Computed values

Crystal	System	Theory	Remark	Initial-state contribution to the O 1s binding energy shift from the average over O atoms in the defect-free film [eV]	Change in the atom's initial-state O 1s binding energy on introducing the defect [eV]
amorphous InGaZnO₄ generated with a cooling rate of 270 K/ps	O atom (bonded to 4 In; to 3 In without the defect; 3.07 Å from the defect) at an O vacancy holding one H (charge +1; as H on metal; the missing O was bonded to 1 In, 1 Ga and 2 Zn; nearest metals Zn at 1.6 Å, In at 2.2 Å, Zn at 2.6 Å, Ga at 3.1 Å and In at 3.4 Å)	r2SCAN	not checked against measurements; a learned potential made the glass; includes a lasting rearrangement of the glass; without the cell's charged background, about 0.2 eV higher per unit of positive charge; with the core hole its sign may differ	0.23	0.34
In-Ga-Zn oxide (amorphous, 5:1:3 metal atomic ratio)	O atom (bonded to 1 Ga and 2 Zn; 2.90 Å from the defect) at an O vacancy (charge 0; the missing O was bonded to 2 In and 2 Zn; nearest metals In at 1.4 Å, Zn at 1.8 Å, Zn at 2.6 Å, In at 2.6 Å and Zn at 3.1 Å)	r2SCAN	not checked against measurements; a learned potential made the glass; with the core hole its sign may differ	-0.38	0.24
In-Ga-Zn oxide (amorphous, 3:1:2 metal atomic ratio)	O atom (bonded to 2 In and 1 Zn; 3.45 Å from the defect) at an O vacancy holding one H (charge -1; as H on metal; the missing O was bonded to 2 In and 2 Zn; nearest metals In at 1.3 Å, In at 1.7 Å, In at 2.8 Å, Zn at 3.8 Å and Ga at 3.8 Å)	r2SCAN	not checked against measurements; a learned potential made the glass; metals trap two of the electrons, and in HSE06 such forms are almost never as stable as charge +1; without the cell's charged background, about 0.2 eV higher per unit of positive charge; with the core hole its sign may differ	-0.17	0.10
In-Ga-Zn oxide (amorphous, 1:1:4 metal atomic ratio)	O atom (bonded to 1 In and 3 Zn; 3.28 Å from the defect) at an O vacancy (charge 0; the missing O was bonded to 4 Zn; nearest metals Zn at 1.5 Å, Zn at 1.8 Å, Zn at 1.9 Å, Zn at 3.2 Å and Zn at 3.3 Å)	r2SCAN	not checked against measurements; a learned potential made the glass; with the core hole its sign may differ	-0.10	0.06